Simulation summary

We ran r2SCAN+rVV10//rev-vdW-DF2 on Ru(cyclo[CCH2CH2CHCHCH2CH2CH])(CO)3 adsorbed on Ru(0001) (remark: the same calculation in rev-vdW-DF2 missed its lab check; a ligand is bound by another atom than usual) and found that its reaction energy to form it from solid ruthenium and gaseous CH4, H2O and H2 is 11.16 eV.